Calculated properties

We ran r²SCAN+rVV10//rev-vdW-DF2 on the dissociation of adsorbed CH3OH into adsorbed CH2OH and H on Ir(211) at an EtCp precoverage of 1.6 nm⁻² (1.82 nm² cell) (remark: the same calculation in rev-vdW-DF2 missed its lab check on clean surfaces' barriers; the barrier may be too high, as the path starts above the reactants' lowest state) and found that its activation barrier from the adsorbed reactant is 0.47 eV and its reverse activation barrier from the separately adsorbed products is 1.32 eV.
When the loss of one H atom from adsorbed NH3 to the Mo(321) surface, leaving NH2* and H*, at a CO precoverage of 9.0 per nm² (1.11 nm² cell) is calculated with optB88-vdW//rev-vdW-DF2 (remark: the same calculation in rev-vdW-DF2 missed its lab check on clean surfaces' barriers; the layer has a lower arrangement that the search missed; the search may have missed a lower arrangement of the layer), the activation barrier from the adsorbed reactant is 1.24 eV and the energy of the transition state less that on the clean surface, both relative to the gas is 0.40 eV.
When the reaction CH3CH(CH3)OH* → CH3C(CH3)OH* + H* on Rh(111) precovered with 1.9 (MeCp) per nm² (1.57 nm² cell) is calculated with RPBE//rev-vdW-DF2 (remark: the reactant is unbound in this method, so this means little), the activation barrier from the adsorbed reactant is 1.16 eV.
We ran r²SCAN+rVV10//rev-vdW-DF2 on the reaction Ru(C2H5)Cp(CO)2* → Ru(C2H5)(CO)2* + (Cp)* on Ru(10-15) precovered with 8.9 O per nm² (1.69 nm² cell) (remark: the same calculation in rev-vdW-DF2 missed its lab check on clean surfaces' barriers; the layer rearranges into a higher form than its reference, and a lower one may exist; the layer has a lower arrangement that the search missed; the search may have missed a lower arrangement of the layer; DFT didn't follow the whole path) and found that its activation barrier from the adsorbed reactant is 1.63 eV.